At the DFT (r2SCAN) level, the (21-30) surface of PtPb (P6_3/mmc) shows a surface energy of 0.77 J/m2.
At the DFT (r2SCAN) level, a neutral vacancy on the Zn sublattice (V_Zn) in chalcopyrite-type ZnSiP2 (in the zinc-rich limit) shows a formation energy of 3.59 eV.
At the DFT-PBEsol level, ZrAuGa2 (P4/mmm) shows a volume of 17.1 Å³/atom.
According to hybrid DFT (HSE06), BaPbSi2O6 (P21) has a computed least direct gap of 4.89 eV.
At the DFT (r2SCAN) level, the (121) surface of CuInSnS4 (Imma) shows a surface energy of 0.47 J/m2.
At the hybrid DFT (HSE06) level, LuTiO3Br (C2/m) shows a volume of 15.3 Å³/atom.
According to rev-vdW-DF2, Ta3TeI3Br4 (P3m1) has a formation energy of -0.66 eV/atom.
According to DFT (r2SCAN), TcAl6 (Cmcm) has a magnetic moment of 0.00 μB/atom.
According to r²SCAN+D4, 3R-Nb2CS2 has a bulk modulus of 69 GPa.
At the hybrid DFT (HSE06) level, SrCaYBiO6 (P-1) shows a computed least direct gap of 4.05 eV.
According to DFT (r2SCAN), LiAg3 (I4/mmm) has a shear modulus of 25 GPa and a Young's modulus of 67 GPa.
According to DFT (r2SCAN), the (001) surface of BaCaAlF7 (P2/c) has a surface energy of 0.38 J/m2.
At the DFT (r2SCAN) level, Ba3Sc2O6 (I4/mmm) shows a surface energy of the lowest termination of (001) of 0.375 J/m².
According to r²SCANh, Mg16In7AlP8N32 (Cm) has a formation energy of -0.91 eV/atom.
At the r²SCAN+rVV10 level, zinc-blende GaN (F-43m) shows a bulk modulus of 200 GPa. Experimentally, GaN (hexagonal, P63mc) has a bulk modulus of 210 GPa (Voigt average of measured single-crystal stiffnesses).
At the DFT (r2SCAN) level, FePd6 (C2/m) shows a bulk modulus of 185 GPa.